Calculated properties

crystal, symmetry, case, theory, electronic density of states near the Fermi level (within about 0.4 eV) [states/eV per atom], half-trace of the in-plane stress tensor (compression negative) [GPa]
Pt9AuSn2, P4/mmm, +3% biaxial strain in the (001) plane, HSEsol, 0.626, 3.824